formula, symmetry, case, method, remark, direct multiphonon capture cross-section at 300 K (electron capture at charge 0) [cm²]
wurtzite ZnO, P63mc, "N on O's site next to a vacancy of Zn, net spin 1 μB at charge 0 and 2 μB at charge -1, in a metastable form at charge 0", HISS + one-dimensional multiphonon theory with HSE06 coupling, "one charge is never the lowest (negative U); may be a broken-symmetry spin state; from an extrapolated curve; such values missed their lab check badly, and real capture can be far faster", 1.1e-19